Simulation summary

Formula, System, Functional, Electronic energy of the S = 1 state relative to the S = 2 state [eV]
gaseous FeOCl2, name: dichlorooxoiron, r2SCAN-D4//ωB97X-D3(BJ), 0.11